Simulation summary

low-density amorphous InGaZnO4 (5.53 g/cm³), O atom (bonded to 1 In, 1 Ga and 1 Zn; 3.81 Å from the defect) at interstitial H (charge +1; as a hydroxyl; nearest metals Ga at 2.4 Å, In at 2.7 Å, Ga at 2.8 Å, Zn at 2.9 Å and Ga at 2.9 Å)
functional: LAK on r2SCAN geometries
remark: such values missed their lab check; a learned potential made the glass
oxygen-17 quadrupolar coupling C_Q: -4.35 MHz